SevenNet-l3i5 (machine-learned potential) gives In incorporated on the Zn sublattice (In$_{\mathrm{Zn}}$) in rhombohedral ordered Zn$_{0.5}$Cd$_{0.5}$Te (R3m) (1-in-7 replacement) a substitution energy of 0.21 eV. r2SCAN+rVV10 gives Sb incorporated on the Ni sublattice (Sb$_{\mathrm{Ni}}$) in tetragonal hafnium nickel silicide (HfNi$_{2}$Si$_{2}$) (I4/mmm) (1-in-10 replacement) a substitution energy of 4.32 eV. DFT-r2SCAN predicts that As incorporated on the S sublattice (As$_{\mathrm{S}}$) (site 3 of 5) in triclinic Zn$_{7}$S$_{5}$Te$_{2}$ (P1) (1-in-10 replacement) (remark: doubtful) has a substitution energy of 2.20 eV. vdW-DF2 predicts that Ta incorporated on the Zr sublattice (Ta$_{\mathrm{Zr}}$) in tetragonal zirconium ruthenium platinum silicide (Zr$_{2}$RuPt$_{3}$Si$_{4}$) (P$\bar{4}$m2) (1-in-8 replacement) (remark: doubtful: it includes the strain energy of another functional's geometry) has a substitution energy of 1.90 eV. SOGGA gives Cu incorporated on the Co sublattice (Cu$_{\mathrm{Co}}$) in C15 Co$_{2}$Ti (1-in-16 replacement) a substitution energy of 0.66 eV. MACE-MPA-0+D3(BJ) (machine-learned potential) gives As incorporated on the O sublattice (As$_{\mathrm{O}}$) (site 3 of 4) in monoclinic strontium bismuth oxide (SrBi$_{2}$O$_{4}$) (C2/m) (1-in-16 replacement) a substitution energy of 4.60 eV. DFT-PBEsol predicts that Ag substituting for Ni in NiZnAs (F-43m) (1 in 8) has a substitution energy of 1.13 eV. DFT-HSE06 predicts that Au incorporated on the Zn sublattice (Au$_{\mathrm{Zn}}$) in rhombohedral Ca$_{3}$Mg$_{7}$Zn$_{2}$ intermetallic (R$\bar{3}$m) (1-in-8 replacement) (remark: doubtful: it includes the strain energy of another functional's geometry) has a substitution energy of -1.13 eV. r2SCAN+D3(BJ)-ATM predicts that In substituting for Au in A15 V3Au (Pm-3n) (1 in 8) has a substitution energy of 0.49 eV. AM05 predicts that Zr incorporated on the Y sublattice (Zr$_{\mathrm{Y}}$) in ThSi2-type yttrium disilicide (I4$_{1}$/amd) (1-in-10 replacement) (remark: doubtful: it includes the strain energy of another functional's geometry) has a substitution energy of 0.79 eV. SOGGA11 gives As incorporated on the S sublattice (As$_{\mathrm{S}}$) in orthorhombic Hg$_{3}$CdSTe$_{3}$ (Amm2) (1-in-4 replacement) a substitution energy of 1.36 eV. r2SCAN+SOC predicts that Ta incorporated on the W sublattice (Ta$_{\mathrm{W}}$) in tetragonal WMo$_{2}$Cr intermetallic (P4mm) (1-in-8 replacement) has a substitution energy of -0.54 eV. DFT-PBEsol gives Sb incorporated on the Pb sublattice (Sb$_{\mathrm{Pb}}$) in orthorhombic Rb$_{2}$CdPb intermetallic (Cmcm) (1-in-8 replacement) (remark: doubtful) a substitution energy of -0.77 eV. DFT-r2SCAN predicts that N incorporated on the O sublattice (N$_{\mathrm{O}}$) in orthorhombic scandium oxyfluoride (ScOF) (Pnma) (1-in-16 replacement) has a substitution energy of 5.95 eV. MACE-MPA-0 (machine-learned potential) gives C incorporated on the O sublattice (C$_{\mathrm{O}}$) (3-fold site) in orthorhombic calcium zirconium oxide (1-in-24 replacement) a substitution energy of 8.00 eV. DFT-HSE06 predicts that Co incorporated on the Ni sublattice (Co$_{\mathrm{Ni}}$) (next to 3 Al, 1 Cu, 3 Ni and 4 Ti) in trigonal Ti$_{2}$Ni$_{3}$CuAl$_{2}$ intermetallic (P3m1) (1-in-12 replacement) has a substitution energy of 0.79 eV.